{"compound": "cubic Cs2SiH6(110) slab", "space_group": "Fm-3m, No. 225", "system": "8.9 Å thin film", "method": "LDA", "EA [eV]": 2.3}
{"compound": "AgAlO2", "system": "film with its surfaces parallel to the (100) planes, around 11 Å in thickness", "method": "HSE12+SOC", "EA [eV]": 4.3}
{"compound": "monoclinic AcHO2(100) slab", "space_group": "P2_1, No. 4", "system": "17.0 Å thin film", "method": "optB86b-vdW", "EA [eV]": 1.8}
{"compound": "LaFeF6", "space_group": "Fm-3m", "system": "(001) surface, 8.5 Å film", "method": "HSE06", "EA [eV]": 4.7}
{"compound": "monoclinic Ta2S3(110) slab", "space_group": "P2_1/m, No. 11", "system": "5.7 Å thin film", "method": "HSE03", "remark": "doubtful: this k-mesh is coarse for a metal", "EA [eV]": 4.4}
{"compound": "orthorhombic Cu2O(110) slab", "space_group": "Cmcm, No. 63", "system": "13.1 Å thin film", "measured": "Cu2O (cuprite, Pn-3m): electron affinity 3.1 eV (300 K, approximate)", "method": "HSE06", "EA [eV]": 4.3}
{"compound": "YBiV2O8", "space_group": "I-4m2", "system": "(100) surface, 7.2 Å film", "method": "r2SCAN", "EA [eV]": 4.1}
{"compound": "SrYAuSe3", "system": "film with its surfaces parallel to the (010) planes, roughly 8 angstroms thick, using the ordered phase's crystallographic axes", "method": "r2SCAN", "EA [eV]": 3.6}
{"compound": "Mo2SSe2Te", "system": "sheet", "method": "PBEsol", "remark": "doubtful", "EA [eV]": 4.0}
{"compound": "orthorhombic ScIn3AlN5(100) slab", "space_group": "Imm2, No. 44", "system": "6.9 Å thin film", "method": "vdW-DF3-opt1", "EA [eV]": 4.6}
{"compound": "monoclinic K2OsBr6(001) slab", "space_group": "C2/m, No. 12", "system": "17.8 Å thin film", "method": "r2SCAN", "EA [eV]": 5.0}
{"compound": "trigonal CsGeBiBr6(11-20) slab", "space_group": "P312, No. 149", "system": "3.6 Å thin film", "method": "WC", "EA [eV]": 3.5}
{"compound": "AgAlTe2", "system": "film with its surfaces parallel to the (010) planes, ~9 Å thick ({110} of the parent cubic lattice), outermost Te replaced by S", "method": "HSE06", "EA [eV]": 4.2}
{"compound": "trigonal CsRbCd2P2(11-20) slab", "space_group": "P-3m1, No. 164", "system": "11.0 Å thin film", "method": "PBEsol", "EA [eV]": 2.8}
{"compound": "trigonal Rb2Sb2Al2O7(10-10) slab", "space_group": "P-3m1, No. 164", "system": "14.8 Å thin film", "method": "r2SCAN", "EA [eV]": 3.9}
{"compound": "Sr2Sn", "system": "film with its surfaces parallel to the (001) planes, about 10 Å thick, with barium in place of the outermost strontium", "method": "PBEsol", "EA [eV]": 2.1}
{"compound": "orthorhombic Na2AgCl3(010) slab", "space_group": "Immm, No. 71", "system": "11.1 Å thin film", "method": "mBEEF", "EA [eV]": 2.5}
{"compound": "tetragonal EuHBr(100) slab", "space_group": "P4/nmm, No. 129", "system": "8.1 Å thin film", "method": "r2SCAN", "EA [eV]": 1.7}
{"compound": "hexagonal SnZnTe2", "space_group": "P6_3mc, No. 186", "system": "two-dimensional structure, N = 2 layers", "method": "PBEsol+D3(BJ)", "remark": "doubtful", "EA [eV]": 5.5}
{"compound": "orthorhombic AuGaTe2", "space_group": "Ibam, No. 72", "system": "two-dimensional structure, N = 2 layers", "method": "SCAN", "EA [eV]": 4.5}
{"compound": "ordered In0.5Ga0.5N", "system": "film with its surfaces parallel to the (100) planes, ~8 Å thick ({11-20} of the parent hexagonal lattice), outermost In replaced by Y", "method": "LDA", "EA [eV]": 3.2}
{"compound": "trigonal K2Mg2Si2O7(10-10) slab", "space_group": "P-31m, No. 162", "system": "4.4 Å thin film", "method": "r2SCAN", "EA [eV]": 0.8}
{"compound": "monoclinic ordered InAs0.2Sb0.8(010) slab", "space_group": "Cm, No. 8", "system": "6.8 Å thin film", "method": "PBEsol", "EA [eV]": 4.5}
{"compound": "rhombohedral ZrS2", "space_group": "R-3m, No. 166", "system": "two-dimensional structure, 1-layer", "method": "LDA", "EA [eV]": 5.5}